{"compound": "GeSiO4(010) surface", "space_group": "Pc", "system": "15.3 Å film", "method": "HSE06@PBE", "valence band maximum below the vacuum level [eV]": 8.02}
{"compound": "CuAl4(001) surface", "space_group": "Immm", "system": "21.1 Å film", "method": "r2SCAN", "work function φ [eV]": 3.99}
{"compound": "Al3B5N8", "space_group": "Cm", "system": "carbon incorporated on the nitrogen sublattice (site 4 of 6), 1 in 16", "method": "HSE06", "remark": "doubtful", "total spin moment per cell [μB]": 0.000, "maximum site-projected spin moment [μB]": 0.000}
{"compound": "Mo4S2Se3Te3", "space_group": "Pm", "method": "rev-vdW-DF2", "ΔHf [eV/atom]": -0.49}